When C₄F₁₂P₂ (P1̄) (under 0.5 GPa) is calculated with PBEsol+D3(BJ), the calculated bandgap is 3.85 eV.